Simulation summary

crystal, system, theory, remark, BE(Mg 2p3/2) relative to E_vac of the surface prior to adsorption (single-line experimental calibration) [eV]
hydroxyl-covered MgO(111) bearing 13.1 bridge-bonded OH per nm², "surface Mg atom (bonded to 5 O, and to F of the adsorbate; 1.1 Å below the adsorbate-free surface's top heavy atom; one of 3 alike) beside reacted HF (split into F (on Mg) and H2O (with OH from the slab, with no bond to the surface)), coverage = 1.09/nm2", HSE06 ΔSCF on r²SCAN+rVV10 geometries, "its lab check passed, but had no case like this; its calibration, in a metal, may not carry over; other products may be lower", 51.87